Simulation summary

ScInN2 [R-3m] was studied in GW (G0W0 from PBE), where its calculated bandgap energy equals 2.64 eV.
Within r²SCAN, RhCo [P6_3/mmc] is found to have a net magnetic moment μ of 1.36 Bohr magnetons per atom.
Ti2Ta2Ru5Al [Amm2] (+1% uniaxial strain along [001]) was studied in r²SCAN, where its calculated bandgap energy equals 0.00 eV.
Pb3Si [P3m1] was studied in PBE+D3 (remark: doubtful), where its Fermi-surface average of v_F equals 4.303 10⁵ m/s.
Within PBEsol, NbV3Si3Ge [Pm] is found to have a density of states within about 0.2 eV of the Fermi energy of 0.556 states/eV per atom.
Zr3C2 [P63/mmc] was studied in SCAN (remark: doubtful: it includes the strain energy of another functional's geometry), where its formation energy from the elements equals -0.86 eV atom⁻¹.
2H-molybdenum ditelluride was studied in rVV10, where its electron band mass equals 0.54 m_e.
A 2D slab of tungsten ditelluride was studied in PBEsol, where its VBM depth below vacuum equals 4.75 eV.
Within MACE-MPA-0 (machine-learned potential), alpha-silicon nitride (-2.4% biaxial strain in the (0001) plane, other dimensions held) is found to have a strain-induced change in total energy of 20.78 meV per atom and an average in-plane stress (tensile positive) of -13.71 GPa.
MoZrN2 [P6_3/mmc] (on the lattice of MoRuN2) was studied in PBEsol (remark: doubtful), where its density of states within about 0.2 eV of the Fermi energy equals 0.304 states/eV per atom.
Gd3RhGeSi [Pnma] was studied in PBE+U, where its net magnetic moment μ equals 3.64 Bohr magnetons per atom.
gallium phosphide [R-3m] was studied in RPBE, where its bulk elastic modulus equals 65 GPa. In experiments on GaP (cubic, F-43m), the bulk modulus is 89 GPa.